Formula; Space group; System; Theory; Remark; Surface energy per unit area [J m⁻²]
orthorhombic ScHfAg (110) surface; Pnma; 8.5 Å film; HISS; doubtful: it includes the strain energy of another functional's geometry; 1.59
NaSO2Br; P21/m; (010) surface, 8.2 Å film; DFT (r2SCAN); -; 0.14
WCoGe; P-62m; (10-10) surface, 20.7 Å film; r²SCAN+rVV10; doubtful: it includes the strain energy of another functional's geometry; 2.68
monoclinic RbNaCdO2 (001) surface; C2/c; 9.6 Å film; DFT (r2SCAN); -; 0.54
monoclinic MgCdSeTe (010) surface; Cc; 13.2 Å film; PET-MAD-S 1.6 (machine-learned potential); -; 0.37
trigonal CsNaCd2Sb2 (11-20) surface; P-3m1; 12.1 Å film; MACE-MPA-0 (machine-learned potential); -; 0.36
CaScBi2; R-3m; (11-20) surface, 12.7 Å film; DFT (PBEsol); -; 0.69
tetragonal BaPdP (100) surface; I4_1md; 10.9 Å film; DFT (LDA); doubtful: it includes the strain energy of another functional's geometry; 0.96
CaAg2Se2; P-3m1; (11-20) surface, 4.3 Å film; PET-OMat-S (machine-learned potential); -; 0.36
SrAuP; P-6m2; (11-20) surface, 4.3 Å film; DFT (PBEsol); -; 0.92
tetragonal ScNi2Al2 (100) surface; P4/nmm; 3.8 Å film; DFT (r2SCAN); -; 1.57
orthorhombic Cu2GeSeTe2 (100) surface; Imm2; 8.5 Å film; rVV10; doubtful: it includes the strain energy of another functional's geometry; 0.49
rhombohedral Sc4HfAl2 (0001) surface; R-3m; 14.5 Å film; optB88-vdW; doubtful: it includes the strain energy of another functional's geometry; 1.30
CeRuSn; C2/m; (001) surface, 14.4 Å film; r²SCAN+rVV10; -; 1.45
InAlBSb3; Imm2; (010) surface, 8.3 Å film; r²SCAN+D3(BJ); -; 0.63
cubic TiMnCoGe (110) surface; F-43m; 6.1 Å film; optPBE-vdW; doubtful: it includes the strain energy of another functional's geometry; 2.04